Within r2SCAN+rVV10, PCl3 adsorbed on amorphous Si3N4 with 4.3 NH2 and 4.3 NH per nm² (1.16 nm² cell) (remark: one patch of a glass that a learned potential made; the adsorbed molecule has a nearly broken bond; the slab has a lower form) is found to have a shortest distance from the molecule's P to the surface's N of 1.80 Å, a shortest distance from the molecule's P to the surface's H of 2.26 Å, a shortest distance from the molecule's Cl to the surface's H of 2.19 Å, a relative lengthening of the molecule's most elongated P-Cl bond upon adsorption of 23 % and a Bader charge of the adsorbate of -0.17 e.